Computed values

Calculations on ordered Na₀.₅Li₀.₅NbO₃ (R3) with hybrid DFT (HSE06) (remark: doubtful: it includes the strain energy of another functional's geometry) yield an energy of mixing from LiNbO3 and NaNbO3 in the R3c structure of 16.01 meV/atom.

With DFT (PBE), we obtain for a ScRbO₂(112̄0) slab (P6₃/mmc) (thickness t = 8.2 Å) a surface energy of 0.63 J/m².